Computed values

r2SCAN run on Ni2AuCu8, (001) film, about 11 Å thick (on the ordered crystal's own axes), with Ag for the outermost Cu finished: calculated energy gap = 0.0 eV
PBEsol run on Cu4MnNiGe2S8 (Amm2) finished: volume per atom = 18 Å3/atom
vdW-DF-cx run on Mo2ReS8V (No. 8), nitrogen substituting for sulfur (N(S)) (site 6 of 8), site fraction 1/16 (remark: doubtful: it includes the strain energy of another functional's geometry) finished: energy of substitution = 0.5 eV
PBEsol run on Ba5SrTa2N6 (Amm2) finished: volume per atom = 22 Å3/atom
r2SCAN run on VZn3Ga3 (R-3m), neutral V-on-Zn antisite, 28-atom cell (remark: doubtful) finished: average DOS within approximately ±0.4 eV of the Fermi level = 0.312 states/eV per atom, spin polarisation of the electronic states near the Fermi level = 4.96 %, total magnetic moment per cell = 2.335 μB, maximum spin magnetic moment on a single atom = 2.201 μB
r2SCAN run on GaGeNi2O6 (No. 146), neutral nickel vacancy (VNi) (site 1 of 2), calculated in a cell of 40 atoms finished: mean outward relaxation of the nearest neighbours around the defect = 0.105 Å, largest host-atom relaxation distance = 0.232 Å
HISS run on NiAgCu2 (R3m) (remark: doubtful) finished: magnetic moment per atom = 0.2 μ_B/atom
r2SCAN run on Ga2Ir3Mg3Zn (No. 189) finished: lattice parameter along the a axis = 7.289 Å, unit-cell edge length c = 2.878 Å
HSE06 run on Hf3RuZn2 (No. 123), (110) slab, thickness t = 4.6 Å (remark: doubtful: it includes the strain energy of another functional's geometry) finished: E_surf = 2.0 J/m²
BLYP run on B6Sc2Ti (No. 191) (remark: doubtful: it includes the strain energy of another functional's geometry) finished: formation energy from the elements = -0.8 eV atom⁻¹
HSE06 run on MoV11 (No. 71), (001) slab, thickness t = 19.0 Å finished: calculated energy gap = 0.0 eV
MS-B86bl run on Fe2Hf3In (No. 123), neutral native hafnium interstitial (Hf(i)), calculated in a cell of 24 atoms (remark: doubtful) finished: total magnetic moment per cell = 0.001 μB, maximum spin magnetic moment on a single atom = 0.004 μB
r2SCAN run on La6RhCo2 (P-31m), (11-20) surface, 13.9 Å film finished: average DOS within approximately ±0.2 eV of the Fermi level = 0.956 states/eV per atom
r2SCAN+SOC run on As4Ca3Hg2 (No. 12) finished: average DOS within approximately ±0.4 eV of the Fermi level = 0.096 states/eV per atom
CAM-B3LYP run on Sb3ScSe6 (No. 1), neutral scandium on the antimony site (ScSb) (site 3 of 3), calculated in a cell of 30 atoms finished: calculated width of the largest electronic gap close to EF = 2.937 eV, calculated E_gap (HOMO-LUMO) = 2.937 eV
PBEsol run on C5Hf3NbV (No. 44), (010) slab, thickness t = 4.5 Å (remark: doubtful) finished: average DOS within approximately ±0.2 eV of the Fermi level = 0.440 states/eV per atom
PBEsol run on CdHg3Ge2Te8 (C2) finished: mh* (harmonic average over directions) = 0.125 m₀, mixing energy relative to Hg2GeTe4 and Cd2GeTe4 in the I-42m structure = 0.449 meV atom⁻¹
PBEsol run on AgLa2P4Pd3 (No. 21), gold substituting for palladium (AuPd) (4-fold site), site fraction 1/9 finished: average DOS within approximately ±0.4 eV of the Fermi level = 0.329 states/eV per atom
r2SCAN run on Zr4In2N (I41/amd), Mo substituting for Zr (14-fold site), 1 in 16 finished: lattice parameter along the a axis = 4.369 Å, unit-cell edge length c = 28.33 Å, average distance from the dopant site to its 2 nearest neighbors = 2.127 Å, per-atom volume change ΔV/V0 = -1.270 %
PBEsol run on Co2Ni4Pd (No. 166) (remark: without LO-TO splitting) finished: highest optical phonon frequency at Γ = 302 cm-1
r2SCAN run on Cd4S3Se (No. 160), indium substituting for cadmium (InCd) (site 1 of 8), site fraction 1/24 finished: lattice parameter along the a axis = 4.212 Å, average distance from the dopant site to its 4 nearest neighbors = 2.543 Å, per-atom volume change ΔV/V0 = 0.737 %
r2SCAN run on Mo2PdV3 (No. 123) finished: average DOS within approximately ±0.4 eV of the Fermi level = 0.965 states/eV per atom
LDA run on CaGeO3 perovskite (No. 62), (001) slab, thickness t = 10.5 Å finished: IP = 6.5 eV
HSE06 run on Ir3Rh2 (No. 139) finished: average DOS within approximately ±0.4 eV of the Fermi level = 0.844 states/eV per atom